Computed values

formula, symmetry, method, absorption of a small sphere in water (400 to 700 nm) [μm²/μm³], absorption of a small sphere in water (700 to 1350 nm) [μm²/μm³]
Cu-Ga compound CuGa5, "Cmmm, orthorhombic", DFT (r2SCAN), 5.4, 1.6
Sc-Ag-Sn compound ScAg4Sn, "P6/mmm, hexagonal", DFT (r2SCAN), 20, 4.5